Calculations on a sheet of WSTe [Pm] (1 layer) with WC yield a hole mass (harmonic mean over directions) of 0.433 m_e.
Calculations on SrPtTeO$_{6}$ [P312] with DFT-LDA yield a hole mass (harmonic mean over directions) of 3.008 m_e.
With r2SCAN meta-GGA, we obtain for Ba$_{2}$SrCaTi$_{4}$O$_{12}$ [I4mm] (remark: doubtful) a hole mass (harmonic mean over directions) of 1.367 m_e.
Calculations on rhombohedral lanthanum gallium oxide [R-3c] with r2SCAN+D3(BJ)-ATM yield a hole mass (harmonic mean over directions) of 1.298 m_e.
Calculations on SnPtS2Se2 [Cm] with r2SCAN+D3(BJ)-ATM+SOC yield a hole mass (harmonic mean over directions) of 0.493 m_e.
Calculations on Ga$_{4}$NAs$_{2}$Sb [I-42m] with GGA-PBEsol (remark: doubtful: the gap is so narrow that the bands may be inverted) yield a hole mass (harmonic mean over directions) of 0.071 m_e.
With r2SCAN meta-GGA, we obtain for CaGa$_{2}$SiN$_{4}$ [I-42m] a hole mass (harmonic mean over directions) of 1.028 m_e.
Calculations on RbK4CuSb2 [R-3m] with r2SCAN+D4 yield a hole mass (harmonic mean over directions) of 0.939 m_e.
With GGA-PBEsol, we obtain for the sodium lithium manganese bromide NaLiMnBr$_{4}$ [I-4] (remark: doubtful: two programs disagree under PBEsol) a hole mass (harmonic mean over directions) of 2.659 m_e.
With DFT-LDA, we obtain for the copper hafnium sulfide Cu$_{2}$HfS$_{3}$ [C2/m] (remark: doubtful) a hole mass (harmonic mean over directions) of 1.033 m_e.
With DFT-LDA, we obtain for RbKCl2F12 [R-3] (remark: doubtful) a hole mass (harmonic mean over directions) of 5.844 m_e.
Calculations on the sodium copper carbide NaCuC$_{2}$ [P4/mmm] with GGA-PBEsol (remark: doubtful) yield a hole mass (harmonic mean over directions) of 1.585 m_e.
Calculations on MgAlGaSe$_{2}$Te$_{2}$ [C2] with GGA-PBEsol yield a hole mass (harmonic mean over directions) of 0.309 m_e, a shear modulus (Hill average) of 16.93 GPa, a Young's modulus (Hill average) of 43.30 GPa, a highest zone-centre vibration of the computed cell of 340.2 cm⁻¹, an energy of mixing from MgGa2Se2Te2 and MgAl2Se2Te2 in the C2 structure of 1.550 meV/atom and a Poisson's ratio (Hill average) of 0.279.
With TASK, we obtain for Cs$_{2}$KRbCa$_{4}$Bi$_{4}$ [I4mm] a hole mass (harmonic mean over directions) of 3.729 m_e.
Calculations on UO$_{2}$Cl$_{2}$ (uranyl dichloride) [R-3m] with r2SCAN+D3(BJ) (remark: doubtful) yield a hole mass (harmonic mean over directions) of 2.435 m_e.
Calculations on SrMg$_{5}$Se$_{5}$S [Cm] with GGA-PBEsol yield a hole mass (harmonic mean over directions) of 0.409 m_e and an energy of mixing from SrMg5Se6 and SrMg5S6 in the C2/m structure of 5.660 meV/atom.
With r2SCAN+SOC, we obtain for the barium calcium fluoride Ba$_{4}$CaF$_{10}$ [I4/m] (remark: doubtful) a hole mass (harmonic mean over directions) of 4.230 m_e.
Calculations on CaAl$_{2}$Se$_{2}$Te$_{2}$ [Cccm] with r2SCAN meta-GGA yield a hole mass (harmonic mean over directions) of 0.539 m_e.
Calculations on MgCd$_{3}$TeSe$_{3}$ [R3m] with SCAN yield a hole mass (harmonic mean over directions) of 0.308 m_e and an energy of mixing from MgCd3Te4 and MgCd3Se4 in the P-43m structure of 11.93 meV/atom.
Calculations on LiMgCl$_{2}$Br [P2$_{1}$/m] with SG4 (remark: doubtful) yield a hole mass (harmonic mean over directions) of 1.386 m_e.
With r2SCAN+D3(BJ)-ATM, we obtain for the aluminum zirconium tantalum oxide AlZrTaO$_{6}$ [P4$_{2}$nm] a hole mass (harmonic mean over directions) of 1.946 m_e.
With HSE06 hybrid DFT, we obtain for the magnesium beryllium mercury sulfide MgBeHg$_{6}$S$_{8}$ [F-43m] a hole mass (harmonic mean over directions) of 0.373 m_e and an energy of mixing from BeHg3S4 and MgHg3S4 in the P-43m structure of 16.73 meV/atom.
Calculations on a 2D slab of W$_{2}$S$_{3}$Te [C2/m] (1 layer) with HISS (remark: doubtful) yield a hole mass (harmonic mean over directions) of 0.404 m_e.
Calculations on YNbO4 [P2/c] with GGA-PBEsol yield a hole mass (harmonic mean over directions) of 1.716 m_e, a shear modulus (Hill average) of 69.94 GPa, a Young's modulus (Hill average) of 183.4 GPa, a Poisson's ratio (Hill average) of 0.311 and a longitudinal speed of sound in a polycrystal of 6.708 km/s.
Calculations on Cs$_{2}$MoOBr$_{5}$ [I4mm] with r2SCAN+D3(BJ) yield a hole mass (harmonic mean over directions) of 2.598 m_e and a largest spin moment on one atom of 0.461 μB.
Calculations on In$_{2}$PSb [I-42d] with mBJ yield a hole mass (harmonic mean over directions) of 0.149 m_e.
Calculations on the rubidium tin zinc telluride Rb$_{2}$SnZn$_{2}$Te$_{4}$ [C2/m] with r2SCAN+D3(BJ)+SOC (remark: doubtful) yield a hole mass (harmonic mean over directions) of 0.763 m_e.
With r2SCAN meta-GGA, we obtain for intermetallic Ta$_{2}$RuPdSn$_{2}$ [I-42d] a hole mass (harmonic mean over directions) of 1.401 m_e, a shear modulus (Hill average) of 70.65 GPa, a Young's modulus (Hill average) of 186.3 GPa, an elastic constant C11 of 252.2 GPa, an elastic constant C12 of 128.9 GPa and an elastic constant C13 of 129.8 GPa.
Calculations on Cu2Al2STe3 [C2] with rMS-RPBEl yield a hole mass (harmonic mean over directions) of 0.340 m_e.
With r2SCAN+D3(BJ), we obtain for a 2D slab of InSbSe [Pm] (4 layers) (remark: doubtful: the gap is so narrow that the bands may be inverted) a hole mass (harmonic mean over directions) of 1.566 m_e.
Calculations on In$_{2}$Al$_{2}$BAs$_{5}$ [R3m] with HISS (remark: doubtful: the gap is so narrow that the bands may be inverted) yield a hole mass (harmonic mean over directions) of 0.165 m_e.
Calculations on the rubidium calcium zinc sulfide Rb$_{2}$CaZn$_{2}$S$_{4}$ [C2/m] with GGA-PBEsol (remark: doubtful) yield a hole mass (harmonic mean over directions) of 0.940 m_e.